rev-vdW-DF2 gives the band of the antisymmetric C-H stretch of CH3 bonded to N (the higher in wavenumber of 2 such; 5 modes per cell) at the reacting site after the step O-H* + HfCp(NMe2)3 → O-Hf(NMe2)3* + CpH on α-cristobalite SiO2(101) with 4.9 single silanols per nm² (1.6 nm² cell) (remark: the product may have lower forms) a ⟨d⟩ of the stretching bonds of 1.103 angstrom.